Sb2 Sr1 Te4 (space group Pnma, orthorhombic) was studied in r2SCAN+rVV10, where its energy of formation equals -0.6 eV/atom.

N5 U3 (space group C2/m, monoclinic) was studied in r2SCAN, where its energy of formation equals -1.6 eV/atom.

Mo2 O5 Zn1 (space group P$\bar{1}$, triclinic) was studied in r2SCAN, where its energy of formation equals -1.9 eV/atom.

Within r2SCAN+rVV10, Ag2 Cu1 O4 Sb1 (space group P2/c, monoclinic) is found to have an energy of formation of -0.9 eV/atom.